DFT results

DFT-r2SCAN predicts that GaDy$_3$O$_6$ (#36) has a hydrostatic piezoelectric strain constant of 0.1 pC/N, a minimum principal strain per unit electric field along the polar axis of -1.0 pC/N, a max. piezoelectric shear coefficient d$_{shear}$ of 6.2 pC/N and a maximum thickness-shear electromechanical coupling coefficient k² of 1.7 %.

DFT-r2SCAN predicts that SbAsF$_6$ (#6) has a hydrostatic piezoelectric strain constant of 27.4 pC/N, a max. piezoelectric shear coefficient d$_{shear}$ of 92.9 pC/N and a maximum thickness-shear electromechanical coupling coefficient k² of 55.5 %.

DFT-r2SCAN predicts that CaNbO$_4$H (#7) has a hydrostatic piezoelectric strain constant of 9.0 pC/N, a max. piezoelectric shear coefficient d$_{shear}$ of 60.4 pC/N and a maximum thickness-shear electromechanical coupling coefficient k² of 34.3 %.

DFT-r2SCAN gives ZrTiO$_4$ (zirconium titanate) (#30) a hydrostatic piezoelectric strain constant of 13.8 pC/N, a minimum principal strain per unit electric field along the polar axis of -7.4 pC/N, a max. piezoelectric shear coefficient d$_{shear}$ of 144.1 pC/N and a maximum thickness-shear electromechanical coupling coefficient k² of 50.1 %.

r2SCAN+rVV10 predicts that Sr$_2$I$_3$Br (#4) has a hydrostatic piezoelectric strain constant of 23.8 pC/N, a minimum principal strain per unit electric field along the polar axis of -16.1 pC/N, a max. piezoelectric shear coefficient d$_{shear}$ of 34.0 pC/N and a maximum thickness-shear electromechanical coupling coefficient k² of 10.2 %.

DFT-r2SCAN gives Li2ZrTeO6 (R3) a hydrostatic piezoelectric strain constant of 5.6 pC/N, a minimum principal strain per unit electric field along the polar axis of -0.6 pC/N, a max. piezoelectric shear coefficient d$_{shear}$ of 3.8 pC/N and a maximum thickness-shear electromechanical coupling coefficient k² of 0.9 %.

DFT-r2SCAN gives Rb3NbO4 (Pmn21) a hydrostatic piezoelectric strain constant of 8.2 pC/N, a minimum principal strain per unit electric field along the polar axis of -19.3 pC/N, a max. piezoelectric shear coefficient d$_{shear}$ of 52.9 pC/N and a maximum thickness-shear electromechanical coupling coefficient k² of 25.8 %.

DFT-r2SCAN predicts that LiGaO$_2$ (lithium metagallate) (#122) has a hydrostatic piezoelectric strain constant of 0.0 pC/N, a max. piezoelectric shear coefficient d$_{shear}$ of 8.6 pC/N and a maximum thickness-shear electromechanical coupling coefficient k² of 6.1 %.

DFT-r2SCAN gives VBiCa$_2$O$_6$ (#36) a hydrostatic piezoelectric strain constant of 5.2 pC/N, a minimum principal strain per unit electric field along the polar axis of -1.8 pC/N, a max. piezoelectric shear coefficient d$_{shear}$ of 6.5 pC/N and a maximum thickness-shear electromechanical coupling coefficient k² of 0.9 %.

DFT-r2SCAN predicts that OsBaNa$_2$H$_6$ (#216) has a hydrostatic piezoelectric strain constant of 0.0 pC/N, a max. piezoelectric shear coefficient d$_{shear}$ of 21.0 pC/N and a maximum thickness-shear electromechanical coupling coefficient k² of 8.8 %.

r2SCAN+rVV10 gives TiRb$_2$OCl$_4$ (#99) a hydrostatic piezoelectric strain constant of 8.3 pC/N, a minimum principal strain per unit electric field along the polar axis of -7.7 pC/N, a max. piezoelectric shear coefficient d$_{shear}$ of 24.0 pC/N and a maximum thickness-shear electromechanical coupling coefficient k² of 9.6 %.

DFT-r2SCAN gives Hf$_3$GeO$_8$ (#121) a hydrostatic piezoelectric strain constant of 0.0 pC/N, a max. piezoelectric shear coefficient d$_{shear}$ of 164.9 pC/N and a maximum thickness-shear electromechanical coupling coefficient k² of 66.0 %.

DFT-r2SCAN predicts that GeSi$_3$O$_8$ (#5) has a hydrostatic piezoelectric strain constant of 0.8 pC/N, a minimum principal strain per unit electric field along the polar axis of -1.5 pC/N, a max. piezoelectric shear coefficient d$_{shear}$ of 3.2 pC/N and a maximum thickness-shear electromechanical coupling coefficient k² of 0.5 %.

DFT-r2SCAN predicts that TiNaKO$_3$ (#107) has a hydrostatic piezoelectric strain constant of 2.4 pC/N, a minimum principal strain per unit electric field along the polar axis of -0.8 pC/N, a max. piezoelectric shear coefficient d$_{shear}$ of 39.3 pC/N and a maximum thickness-shear electromechanical coupling coefficient k² of 6.9 %.

DFT-r2SCAN gives Ta$_2$LaLiO$_7$ (#119) a hydrostatic piezoelectric strain constant of 0.0 pC/N, a max. piezoelectric shear coefficient d$_{shear}$ of 5.1 pC/N and a maximum thickness-shear electromechanical coupling coefficient k² of 0.2 %.

DFT-r2SCAN gives KNa(IO3)2 (R3) a hydrostatic piezoelectric strain constant of 29.8 pC/N, a minimum principal strain per unit electric field along the polar axis of -10.2 pC/N, a max. piezoelectric shear coefficient d$_{shear}$ of 47.1 pC/N and a maximum thickness-shear electromechanical coupling coefficient k² of 20.7 %.

DFT-r2SCAN predicts that Cl6 Ho1 Na3 (No. 146) has a hydrostatic piezoelectric strain constant of 0.6 pC/N, a minimum principal strain per unit electric field along the polar axis of -1.4 pC/N, a max. piezoelectric shear coefficient d$_{shear}$ of 4.2 pC/N and a maximum thickness-shear electromechanical coupling coefficient k² of 0.4 %.

DFT-r2SCAN gives La$_3$O$_2$NSe (#160) a hydrostatic piezoelectric strain constant of 1.8 pC/N, a minimum principal strain per unit electric field along the polar axis of -1.5 pC/N, a max. piezoelectric shear coefficient d$_{shear}$ of 28.0 pC/N and a maximum thickness-shear electromechanical coupling coefficient k² of 7.1 %.

r2SCAN+rVV10 predicts that NaMgCl3 (R3c) has a hydrostatic piezoelectric strain constant of 1.0 pC/N, a minimum principal strain per unit electric field along the polar axis of -3.0 pC/N, a max. piezoelectric shear coefficient d$_{shear}$ of 7.5 pC/N and a maximum thickness-shear electromechanical coupling coefficient k² of 1.5 %.

DFT-r2SCAN gives TiPN$_3$ (#9) a hydrostatic piezoelectric strain constant of 3.4 pC/N, a max. piezoelectric shear coefficient d$_{shear}$ of 11.2 pC/N and a maximum thickness-shear electromechanical coupling coefficient k² of 4.8 %.

DFT-r2SCAN predicts that Zn$_2$BaO$_3$ (#36) has a hydrostatic piezoelectric strain constant of 3.7 pC/N, a minimum principal strain per unit electric field along the polar axis of -6.0 pC/N, a max. piezoelectric shear coefficient d$_{shear}$ of 27.1 pC/N and a maximum thickness-shear electromechanical coupling coefficient k² of 14.0 %.

DFT-r2SCAN gives KH2PO4 (Fdd2) a hydrostatic piezoelectric strain constant of 1.2 pC/N, a minimum principal strain per unit electric field along the polar axis of -1.7 pC/N, a max. piezoelectric shear coefficient d$_{shear}$ of 2.9 pC/N and a maximum thickness-shear electromechanical coupling coefficient k² of 0.5 %.

DFT-r2SCAN gives NaNO2 (Imm2) a hydrostatic piezoelectric strain constant of 1.9 pC/N, a minimum principal strain per unit electric field along the polar axis of -0.8 pC/N, a max. piezoelectric shear coefficient d$_{shear}$ of 21.9 pC/N and a maximum thickness-shear electromechanical coupling coefficient k² of 6.5 %.

DFT-r2SCAN predicts that ZnBa$_3$O$_4$ (#160) has a hydrostatic piezoelectric strain constant of 1.9 pC/N, a minimum principal strain per unit electric field along the polar axis of -4.1 pC/N, a max. piezoelectric shear coefficient d$_{shear}$ of 32.6 pC/N and a maximum thickness-shear electromechanical coupling coefficient k² of 13.3 %.